Simulation summary

According to DFT-r2SCAN, LaAuSn (P-6m2) has a bulk modulus B of 58 GPa.
At the r²SCAN+rVV10 level, AgPbI3 (No. 148) shows a bulk modulus B of 17 GPa.
According to r²SCAN+rVV10, RbAg3Te2 (No. 2) has a bulk modulus B of 31 GPa.
According to DFT-r2SCAN, NbGa3 (I4/mmm) has a bulk modulus B of 137 GPa.